Calculated properties

Task: estimate the PBE result for TiSiO₄ (titanium orthosilicate) [C222₁] (fixed GeSiO₄ cell) (remark: doubtful).
Answer: mean distance from the Ti site to its 4 nearest neighbours 1.816 Å